r²SCAN predicts that a (100) surface slab of Ta4W (~7 Å slab cut parallel to {210} of the cubic parent structure, with V occupying the outermost Ta sites) has a workfunction of 4.08 eV.

LDA gives a (001) surface slab of Au2Cu3 (approximately 15 Å thick, with Li on the outermost Au sites) a computed bandgap of 0.00 eV.

GGA-PBEsol predicts that the (100) surface of ZrPd5Ag2 [I4/mmm] (10.1 Å film) has an electronic density of states near the Fermi level (within about 0.2 eV) of 0.322 states/eV per atom.

HSE gives the (10-10) facet of ThNiAl [P-62m] (18.0 Å thick) a computed bandgap of 0.00 eV.